Calculated properties

Q: What does HSE06 on r2SCAN geometries give for cobalt impurity on a carbon site at a pure-edge Lomer dislocation in C (carbon) [Fd-3m] (Burgers vector 1/2⟨110⟩, line along ⟨110⟩, glide plane (001), core structure: 5/7 ring, one defect per 10.1 Å of line) (remark: not checked against measurements; the crystal between the cell's cores is strongly sheared)?
A: The most stable charge state at the dislocation core with the Fermi level at mid-gap is -1 e, the most stable charge state in the bulk with the Fermi level at mid-gap is 0.00 e, the charge transition level ε(+1/0) at the dislocation core, relative to the bulk VBM is 0.31 eV, the charge transition level ε(0/-1) at the dislocation core, relative to the bulk VBM is 2.20 eV, the charge transition level ε(-1/-2) at the dislocation core, relative to the bulk VBM is 4.16 eV and the +1/0 charge-state transition energy in the bulk crystal, away from the dislocation, referenced to the bulk valence band edge is 1.86 eV.

Task: estimate the rev-vdW-DF2 result for the elementary step SiH₂Cl₂* → SiHCl₂* + H* on the Si termination of NiSi₂(111) at 8.7 nm⁻² Cl precoverage (1.15 nm² cell) (remark: this method missed its lab check on clean surfaces' barriers; the surface itself rearranges).
Answer: reaction barrier measured from the adsorbed reactant 1.93 eV and apparent activation barrier, referenced to the gas-phase reactant 1.68 eV

Q: What does r2SCAN+rVV10 give for Bi_2/ML-WS₂ (ML = monolayer) (lowest flat-lying form)?
A: The r_min(Bi-Bi) within the cluster is 2.67 Å, the nearest-neighbour distance to surface S is 3.59 Å, the cluster charge by Bader (QTAIM) partitioning is 0.11 e, the Hirshfeld net spin population N↑ − N↓ of the cluster is 0.0 μ_B and the cluster–substrate binding energy excluding the relaxation of the detached cluster (positive = bound) is 0.39 eV.

Task: estimate the rev-vdW-DF2 result for the reaction Ru(cymene)(tmm)* → Ru(cyclo[C(CH(CH3)2)CHCHC(CH2)CHCH])(tmm)* + H* on Ru(0001) precovered with 7.5 CO per nm² (1.59 nm² cell, cymene: p-cymene, tmm: trimethylenemethane).
Answer: C-H bond length in the transition state (breaking bond) 1.51 Å, magnitude of the imaginary vibrational wavenumber at the saddle point, slab kept rigid 854 cm-1, net charge on the adsorbate at the saddle point (Bader partitioning) 0.31 e and ΔZPE‡ (forward) -0.13 eV

Q: What does PW6B95-D3(BJ)//ωB97X-D3(BJ) give for the gas-phase ligand exchange Ru(acac)2(CO)2 + AlCl3 → Ru(acac)Cl(CO)2 + Al(acac)Cl2 (acac: acetylacetonate) (remark: not checked against measurements)?
A: The 298 K enthalpy of the transition structure for elementary step 2 of 2 on the singlet PES relative to infinitely separated reactants is -135.2 kJ mol⁻¹.

Task: estimate the r²SCAN result for a Zn atom (bonded to 4 O at 1.91 to 2.06 Å) (the 2nd highest in coupling of 3 such) in amorphous Ga-Zn-O with Ga:Zn = 1:2 (defect-free, quenched sample 4) (remark: such values missed their lab check; a learned potential made the glass).
Answer: ⁶⁷Zn quadrupolar coupling constant C_Q -13.7 MHz and electric field gradient asymmetry parameter 0.72

Task: estimate the r²SCAN result for a Ga atom (bonded to 4 O; 3.16 Å from the defect) at an O vacancy (charge +2; the missing O was bonded to 1 In and 3 Ga; nearest metals Ga at 1.8 Å, Ga at 2.3 Å, In at 2.8 Å, Ga at 3.2 Å and Ga at 3.5 Å) in amorphous In-Ga oxide (In:Ga = 1:2) (remark: not checked against measurements; a learned potential made the glass; without the cell's charged background, about 0.2 eV higher per unit of positive charge; with the core hole its sign may differ).
Answer: Ga 1s binding energy shift without final-state effects, relative to the Ga average in the defect-free film 0.17 eV and Ga 1s BE shift (initial state only, same atom, defective minus pristine) -0.08 eV

Task: estimate the r²SCAN result for gallium-site titanium neighboring an oxygen interstitial in beta-gallium(III) oxide (charge -1, on the Ga site with 6 O at 1.94 to 2.07 Å).
Answer: net atomic charge from Bader analysis for one O atom 1.0 Å from the center of the defect -1.19 e, O Bader charge averaged over 2 atoms located 1.9 Å from the center of the defect -1.24 e, net atomic charge from Bader analysis for one O atom 2.3 Å from the center of the defect -1.30 e, Ga Bader charge averaged over 2 atoms located 2.3 Å from the center of the defect 1.95 e, net atomic charge from Bader analysis for one O atom 2.5 Å from the center of the defect -1.28 e and net atomic charge from Bader analysis for one O atom 2.8 Å from the center of the defect -1.31 e